Mg2IrGe2 in C2/m, 193Ir Mössbauer parameters by r2SCAN -> quadrupole splitting ΔEQ of Ir -2.45 mm/s, principal EFG component Vzz at the Ir site -15.3 ×10²¹ V/m², iridium electric field gradient (EFG) asymmetry parameter 0.50
La4PtAu in P21/m by r2SCAN -> principal EFG component Vzz at the Pt site 30.1 ×10²¹ V/m², platinum electric field gradient (EFG) asymmetry parameter 0.58, principal EFG component Vzz at the Au site 29.4 ×10²¹ V/m², gold electric field gradient (EFG) asymmetry parameter 0.43, absolute value of the nuclear quadrupole coupling constant of gold 389 MHz, highest Au NQR frequency 200 MHz
CaBi2Se4 in R-3m, hole transport by HSE06 with spin–orbit coupling -> S at carrier concentration 1e+18 cm⁻³ and T = 900 K 60 μV/K, S at carrier concentration 1e+21 cm⁻³ and T = 900 K 90 μV/K
IrV3O9 in C2/c, vanadium antisite on the Ir site, optimal growth conditions for forming the defect by r²SCAN with HSE06 band edges -> formation energy at the VBM for charge state 0 0.09 eV
K3IrCl7 in Cm by r²SCAN+rVV10 -> Ir-site μ_spin magnitude (incl. SOC) 0.06 μ_B
Co5Pt in P4/mmm by r2SCAN -> C33 228 GPa
anatase TiO2, Al_{Ti} defect, optimal growth conditions for forming the defect by r²SCAN with HSE06 band edges -> formation energy at the VBM for charge state +3 -0.47 eV, formation energy at the VBM for charge state +2 -0.20 eV
CrNiPt2 in I4/mmm by r²SCAN with spin–orbit coupling -> MAE per unit volume 0.27 MJ/m³, magnetocrystalline anisotropy (MCA) 0.046 meV per magnetic atom
Zr2RhAu in Amm2 by r2SCAN -> principal EFG component Vzz at the Au site 32.0 ×10²¹ V/m², gold electric field gradient (EFG) asymmetry parameter 0.05, absolute value of the nuclear quadrupole coupling constant of gold 424 MHz, highest Au NQR frequency 212 MHz
Bi2MnGeS6 in R3 by r²SCAN with spin–orbit coupling -> orbital magnetic moment of manganese with spins along [−0.31 1 0.03] 0.002 μ_B, orbital magnetic moment of manganese with spins along [1 0.72 −0.12] 0.002 μ_B
YAl7N8 in Cm, N_{i} defect by r²SCAN with HSE06 band edges -> charge-state transition level (+2/+3) referenced to the VBM 0.02 eV
Mg3MnPd4 in P4/mmm by r2SCAN -> modulus of rigidity 49.5 GPa, Young's modulus 129 GPa, elastic anisotropy (universal index) 1.1
Ni2IrZn3 in P-3m1 by r2SCAN -> principal EFG component Vzz at the Ir site -1.63 ×10²¹ V/m², iridium electric field gradient (EFG) asymmetry parameter 0.00, absolute value of the nuclear quadrupole coupling constant of iridium 32.2 MHz, highest Ir NQR frequency 16.1 MHz
2H-AgCoO2 in P63/mmc by r²SCAN+U -> m_pol (holes) 4.6 m_0
Sr3Au2Ga9 in Immm by r2SCAN -> principal EFG component Vzz at the Au site -8.37 ×10²¹ V/m², gold electric field gradient (EFG) asymmetry parameter 0.69, absolute value of the nuclear quadrupole coupling constant of gold 111 MHz, highest Au NQR frequency 59.5 MHz
CrFe2Pd6 in Fmmm by r²SCAN with spin–orbit coupling -> MAE per unit volume 0.11 MJ/m³, magnetocrystalline anisotropy (MCA) 0.029 meV per magnetic atom, anisotropy field 0.66 T, magnetic hardness parameter κ 0.91
NaAu2F7 in C2/c by r2SCAN -> principal EFG component Vzz at the Au site -22.3 ×10²¹ V/m², gold electric field gradient (EFG) asymmetry parameter 0.64
AgAu2 in P-3m1 by r2SCAN -> principal EFG component Vzz at the Au site -2.50 ×10²¹ V/m², gold electric field gradient (EFG) asymmetry parameter 0.00, absolute value of the nuclear quadrupole coupling constant of gold 33.1 MHz, highest Au NQR frequency 16.5 MHz
trigonal germanium dioxide (10-11)/trigonal silica(01-11) interface by r²SCAN+rVV10 -> work of separation 2.20 J/m², dipole potential step across the interface 0.19 eV
In0.3125Ga0.6875As0.3125Sb0.6875/Al0.1875Ga0.8125As0.0625Sb0.9375 on AlSb(001) by HSE06 with spin–orbit coupling -> conduction-band offset (Al0.1875Ga0.8125As0.0625Sb0.9375 minus In0.3125Ga0.6875As0.3125Sb0.6875) 0.407 eV, theoretical Eg(In0.3125Ga0.6875As0.3125Sb0.6875) 0.220 eV
Sr2Ti2O5 in Cmmm by HSE06 -> size of the largest magnetic moment inside any titanium atomic sphere 0.63 μ_B
monoclinic CuO by HSE06 (remark: in its own antiferromagnetic order) -> net spin moment 0.00 μ_B/atom
Ca(VO)2(PO4)2 in Fdd2 by r²SCAN+U -> root mean square displacement (RMSD) of Ca along the crystallographic a axis at 298 K 0.084 Å, Ca rms displacement from equilibrium along b, ⟨u_b²⟩^(1/2), at 298 K 0.120 Å, root mean square atomic displacement (Ca, ∥ c, 298 K) 0.084 Å, root mean square displacement (RMSD) of V along the crystallographic a axis at 298 K 0.063 Å, V rms displacement from equilibrium along b, ⟨u_b²⟩^(1/2), at 298 K 0.065 Å, root mean square atomic displacement (V, ∥ c, 298 K) 0.062 Å
BaLa2Ru in R-3m by r2SCAN -> net spin moment 0.00 μ_B/atom